First-principles data

| crystal | space group | case | functional | remark | result |
|---|---|---|---|---|---|
| TbCoGa5 | P4/mmm | +1.2% biaxial strain in the (100) plane | DFT-PBE | - | V/N 17.8 Å^3/atom |
| Ni2V2N | P4/mmm | - | DFT (LDA) | doubtful: it includes the strain energy of another functional's geometry | formation energy per atom -0.55 eV atom⁻¹ |
| KLiTa2O6 | R3, No. 146 | under uniaxial strain of +2% in the [0001] direction | DFT-PBEsol | - | E_strain 2.852 meV atom⁻¹; σ (uniaxial, tension positive) 3.980 GPa |
| Co3SeGe2S | R3m, No. 160 | keeping the Co3SeSn2S lattice | DFT-PBE | - | theoretical band gap 0.00 eV |